DFT results

Calculations on AuLuTe₂ in R3̄m, #166 with r2SCAN+SOC yield a heat of formation of -0.71 eV/atom.

Calculations on orthorhombic RhIn$_2$ in Fddd, No. 70 with DFT-PBEsol yield a heat of formation of -0.37 eV/atom.

With DFT-r2SCAN, we obtain for orthorhombic CuNiSn$_8$ in C222, No. 21 a heat of formation of 0.06 eV/atom.

Calculations on TaSi2 in Pnma with MS0 yield a heat of formation of -0.16 eV/atom. Experimentally, TaSi2 (hexagonal, P6222) has a formation enthalpy of -28.5 kcal/mol (298 K).

Calculations on MgRhF6 in P3 with SevenNet-0 (machine-learned potential) yield a heat of formation of -2.16 eV/atom.

Calculations on monoclinic Ga$_2$Al$_3$O$_8$ in C2/m, No. 12 with MACE-MPA-0 (machine-learned potential) yield a heat of formation of -2.54 eV/atom.

Calculations on Cu2CdSiSe4 in Pmn21 with DFT (LDA) (remark: doubtful: it includes the strain energy of another functional's geometry) yield a heat of formation of -0.34 eV/atom.

Calculations on In8Al2As8BiSb in Pm with PET-MAD-S 1.6 (machine-learned potential) yield a heat of formation of -0.34 eV/atom.

Calculations on monoclinic Al$_4$B$_2$N$_4$AsP in Cm, No. 8 with mBEEF (remark: doubtful: it includes the strain energy of another functional's geometry) yield a heat of formation of -0.89 eV/atom.

With DFT-HSE06, we obtain for RhNi7 in Fm-3m (remark: doubtful: it includes the strain energy of another functional's geometry) a heat of formation of -0.11 eV/atom.

With RPA@r2SCAN, we obtain for rhombohedral AlB$_3$As$_4$ in R3m, No. 160 a heat of formation of -0.10 eV/atom.

With DFT-HSE06, we obtain for cubic CuNi$_3$S$_4$ in P-43m, No. 215 (remark: doubtful: it includes the strain energy of another functional's geometry) a heat of formation of -0.09 eV/atom.